## tetragonal PbGeAs2 (I-42d)
DFT-r2SCAN results
remark: doubtful: the cell is unstable against strain in DFT
elastic constant C11: 104.3 GPa
elastic constant C12: 54.02 GPa
elastic constant C13: 35.37 GPa
elastic constant C33: 33.05 GPa
elastic constant C44: 16.97 GPa